r²SCAN predicts that UZr₂C₃ in C2/m has a min. plasma freq. over all directions of 2.78 eV, a max. eigenvalue of the ωp tensor of 3.08 eV, a plasma frequency for light polarized along a of 3.00 eV, an ωp,b of 2.86 eV, a c-axis plasma frequency of 2.80 eV and a √⟨v_F²⟩ of 2.96 10⁵ m/s.
r²SCAN predicts that ZrGe2 in Fddd has a min. plasma freq. over all directions of 5.25 eV, a max. eigenvalue of the ωp tensor of 5.72 eV, a plasma frequency for light polarized along a of 5.39 eV, an ωp,b of 5.72 eV, a c-axis plasma frequency of 5.25 eV and a √⟨v_F²⟩ of 7.87 10⁵ m/s.